NaCl-type DySe: calculated and measured properties

Lattice constant a. Calculations give 5.759 Å with DFT (PBEsol). Measurements give 5.69 Å (NaCl type, 298 K).